1. low-density non-crystalline InGaZnO₄ (mass density 5.24 g/cm³), In atom (bonded to 6 O; 3.74 Å from the defect) at an O vacancy holding one H (charge -1; as H on metal; the missing O was bonded to 1 In, 1 Ga and 1 Zn; nearest metals In at 1.5 Å, Ga at 1.7 Å, Zn at 1.9 Å, Zn at 3.4 Å and Zn at 3.4 Å): DFT-r2SCAN (remark: such values missed their lab check, which had only other elements; a learned potential made the glass; metals trap two of the electrons, and in HSE06 such forms are almost never as stable as charge +1) ¹¹⁵In quadrupolar coupling constant C_Q 165 MHz, EFG asymmetry parameter η 0.71